Crystal; Space group; Case; Functional; Distance between the Ga-Sb neighbours that the load stretches most (at 0% shear strain) [Å]; Distance between the Ga-Sb neighbours that the load stretches most (at 1.4% shear strain) [Å]; Distance between the Ga-Sb neighbours that the load stretches most (at 3.5% shear strain) [Å]; Distance between the Ga-Sb neighbours that the load stretches most (at 7% shear strain) [Å]; Distance between the Ga-Sb neighbours that the load stretches most (at 10.5% shear strain) [Å]; Distance between the Ga-Sb neighbours that the load stretches most (at 14% shear strain) [Å]
GaSb; F-43m, no. 216; sheared along [11-2] on the (111) plane with hydrostatic pressure held at 8 GPa, remaining stresses relaxed, stress and strain referenced to the hydrostatically compressed crystal; r²SCAN; 2.557; 2.559; 2.562; 2.567; 2.572; 2.577